DFT results

PbSb2Te4 (R-3m, #166) was studied in HSE06+D3, where its volume equals 31.1 Å³ per atom.
NaSc2ZrO2N2 (R-3m) was studied in r²SCAN+rVV10, where its bulk modulus equals 159 GPa.
Within HSE, Ca2CdBi2 (Pm) is found to have a calculated least direct gap of 0.14 eV.
Within r²SCAN, Sm2IrO6 (I41/a) is found to have a shear modulus of 59 GPa and a Young's modulus of 153 GPa.
Within r²SCAN, BaCs2O8W2 (C2/c, #15) is found to have a volume of 20.1 Å³ per atom.
IrOs2Re4 (Cmcm, #63) was studied in r²SCANh, where its volume equals 14.2 Å³ per atom.
Within HSE06+D3, CdGaInP4Sn (I-4, #82) is found to have a calculated least direct gap of 1.76 eV, a calculated band gap with spin-orbit coupling of 1.73 eV, a density of 4.82 g/cm³ and an energy above competing phases of 11 meV/atom.
The (10-11) surface of HoOs3IrP12 (R-3) was studied in r²SCAN, where its surface energy equals 1.80 J/m².